Simulation summary

the gas-phase dissociation Pt(CO)2(py)⁺ → Pt(CO)2 + pyridine⁺ (py: pyridine) was studied in ωB97M-V//ωB97X-D3(BJ) (remark: not checked against measurements), where its D(0 K) equals 2.80 eV.
Within PBEsol + defect scattering theory, the rearranged defect that began as C on Zr's site in Zr2Si (space group I4/mcm) (remark: not checked against measurements; a host atom left its site as it relaxed) is found to have an orientationally averaged specific residual resistivity (dilute limit) of 61.2 μΩ cm per at.%.
Within r2SCAN+rVV10, the reaction NH2(g) + H* → NH3(g) (abstraction by a radical) at a surface N adatom on GaN(0001) 2×2 (N adatoms, H-covered) (1.05 nm² slab cell) (remark: this method missed its lab check on barriers; the products lie above the transition state; the saddle covers only part of the step; the saddle may be that of another motion) is found to have a reaction barrier referenced to the starting point of the path of 0.42 eV and a TS energy vs. separated reactants of -0.83 eV.
cubic SiC (3C, F-43m) with 3.12% of the silicon atoms replaced by thallium (1.5×10²¹ cm⁻³) (periodic charge-neutral doping, pristine r2SCAN lattice constants, SOC not included) was studied in HSE06 on r2SCAN geometries (remark: not checked against measurements), where its calculated undoped band-gap energy Eg0 equals 2.223 eV.